Simulation summary

At the r²SCAN+rVV10 level, the reaction N-H* + BCl3 → N-BCl2* + HCl (first ligand exchange) on AlN (10-10) facet with one Al–NH2 bond per top Al and one N–H bond per top N (0.93 nm² cell) (remark: this method missed its lab check on barriers) shows a reaction barrier with respect to the adsorbed initial state of 0.28 eV, a TS energy relative to isolated reactants of -1.45 eV and a reverse reaction barrier, measured from an intermediate of 0.22 eV.

According to BEEF-vdW on rescaled rev-vdW-DF2 geometries, Sc in place of one Ta atom 0.8 Å below the Si-terminated TaSi2(10-12) surface (remark: the same calculation in rev-vdW-DF2 missed its lab check on pure metals) has a substitution energy of Sc for Ta relative to bulk Sc and bulk Ta of -0.30 eV and a segregation energy relative to the equivalent site 4.2 Å below the surface (negative if this site is favored) of -0.78 eV.

At the LAK on r²SCAN geometries level, a Zn atom (bonded to 6 O at 1.91 to 2.27 Å) in amorphous phase of In-Ga-Zn-O with 2:1:3 cation stoichiometry (defect-free, quenched sample 3) (remark: such values missed their lab check; a learned potential made the glass) shows a C_Q (e²qQ/h) of ⁶⁷Zn of -26.6 MHz.

At the r²SCAN+rVV10 level, a surface O atom (bonded to 3 Hf, and to N of the adsorbate; 1.2 Å below the adsorbate-free surface's top heavy atom) beside intact adsorbed NH on hydroxylated m-HfO2(-111) slab with 2.3 singly coordinated and 2.3 bridge-bonded OH groups per nm² of surface (coverage 0.76 per nm²) shows a shortest O-Hf bond distance of 2.23 angstrom, a largest bonded O–Hf distance of 2.36 angstrom and a surface–adsorbate O–N bond length of 1.48 angstrom.

At the rev-vdW-DF2 level, the band of the bend of SiH bonded to Ge and two Si (2 modes per cell) at the reacting site after the step B2H6(g) → BH3* + BH3(g) (at two bonded surface atoms (bare Ge and bare Ge)) on otherwise H-passivated (110) surface of Si (1.3 nm² cell) (remark: not checked against measurements; the product may have lower forms) shows an IR intensity per cell with the field normal to the surface of 1.0 km/mol.

According to DFT-HSE06, interstitial Si near the interface of Si4O5N2 on Si(001) (0.3 Å into the amorphous Si4O5N2 from interface 1, bonded to 1 N + 3 Si at charge +2, bonded to 1 O + 2 Si at charge -2) (remark: one site in one model; one charge is only metastable; includes a wider rearrangement of the stack; the defect moves or rebonds away from this site; not converged with the cell's size; this method missed its lab check) has an E(+2/0) − EV, with EV of Si of -0.44 eV, a CTL (+2/0) depth below the Si CBM of 1.56 eV, a thermodynamic transition level ε(+2/0) relative to the valence band maximum of amorphous Si4O5N2 of 2.05 eV, a trap level (+2/0) below EC of a-Si4O5N2 of 3.96 eV, an E(+1/0) − EV, with EV of Si of -1.15 eV and a CTL (+1/0) depth below the Si CBM of 2.28 eV.

At the LAK on r²SCAN geometries level, an O atom (bonded to 3 Ga at 1.85 to 1.92 Å) in amorphous Ga2O3 (defect-free, quenched sample 8) (remark: such values missed their lab check; a learned potential made the glass) shows a ¹⁷O QCC (C_Q) of 4.29 MHz.

At the RPBE//r²SCAN+rVV10 level, the reaction Ba* + 2 F* + HCl(g) → Ba vacancy + BaFCl(g) + HF(g) at a top Ba atom (originally bonded to 7 F) on (111) facet of BaF2 (1.48 nm² cell) (remark: r2SCAN+rVV10 missed its lab check on which materials etch) shows an energy of the overall reaction per atom removed of 4.08 eV.

According to DFT-PBEsol, the band of the antisymmetric Si-O stretch of OH bonded to Si (one mode per cell) on amorphous SiO2 with 2.1 OSiMe3 and 2.1 OH per nm² (1.5 nm² cell) (remark: such values missed their lab check in r2SCAN+rVV10; one small patch, and a learned potential made the glass) has a vibrational frequency in the harmonic approximation of 1043 cm-1.

At the DFT-r2SCAN level, Mn on the Zr site in monoclinic ZrO2 (net spin 3 μB at charge 0 and 4 μB at charge -1) (remark: this method missed its lab check) shows an acceptor level (-/0) above Ev of 1.79 eV and an acceptor level (-/0) below Ec of 2.37 eV.

According to DFT-PBEsol, tantalum atom replacing aluminum at the Σ3 [1-10](112) symmetric tilt grain boundary in IrAl of CsCl type (one solute atom per 0.88 nm²) (remark: not checked against measurements) has a segregation energy at the most stable site, relative to a substitutional site in bulk IrAl (negative = favorable segregation) of -0.93 eV.

According to CCSD(T)//ωB97X-D3(BJ), the gas-phase dissociative electron attachment e⁻ + Ru(allyl)I(CO) → RuI(CO)⁻ + allyl (remark: not checked against measurements; some of this molecule's thresholds have a large triples correction) has a thermodynamic threshold energy at 0 K of 0.86 eV.

According to LAK on r²SCAN geometries, an O atom (bonded to 1 In and 2 Zn; to 1 In and 3 Zn without the defect; 2.99 Å from the defect) at two interstitial H from a split H2 (charge 0; as one H on metal and a hydroxyl; the metals nearest to either H are Zn at 1.6 Å, Zn at 1.7 Å, In at 2.6 Å, Zn at 2.6 Å and In at 2.6 Å) in indium zinc oxide (amorphous, 2 In per 1 Zn) (remark: such values missed their lab check; a learned potential made the glass) has a ¹⁷O QCC (C_Q) of 3.82 MHz.

At the PBEsol on rescaled r²SCAN geometries level, a free-standing 1.91 nm thick (110) film of OsAl (Pm-3m) (9 atomic layers) (remark: not checked against measurements) shows an excess energy with respect to bulk at 0 K of 0.238 eV atom⁻¹ and an effective surface energy γ_eff at 0 K (excess energy per nominal area) of 2.70 J/m².

According to rev-vdW-DF2 on r²SCAN+rVV10 geometries, the reaction Ge-Se + CH3OH → Ge-OCH3 + H-Se of one molecule with one Ge-Se bond in amorphous GeSe (at one 2.36 Å bond picked for a low transition state, with the attacked Ge bonded to 4 Se, and the leaving Se to 2 Ge at an angle of 97° to the bond) (remark: the same calculation in r2SCAN+rVV10 missed its lab check on reaction energies; a learned potential made the glass) has an energy of reaction from the separated gas molecule and glass, negative when energetically favored of 0.46 eV.

At the r²SCAN-D4//ωB97X-D3(BJ) level, the post-reaction complex of the silylation GaF3 + Si2Cl6 → Ga(SiCl3)F2 + SiCl3F in the gas phase (singlet) (remark: not checked against measurements) shows an enthalpy change from the free reactants at 298 K of -133.1 kJ mol⁻¹.